diamond cubic Si, B-vacancy complex, charge 0, Cs symmetry, local vibrational mode: the 2nd highest of 2 by HSE06 at r2SCAN's lattice -> vibrational wavenumber in the harmonic approximation using a cell with 64 sites and a single k point 687 cm⁻¹
alpha-quartz SiO2, O-site F complexed with Si-site P, charge 0, C1 symmetry, local vibrational mode: the 3rd highest of 3, mostly of atoms other than the defect's P and F, in a phonon gap by PBEsol at r2SCAN's lattice (remark: its lab check passed, but had no case like this) -> ω_harm 896 cm⁻¹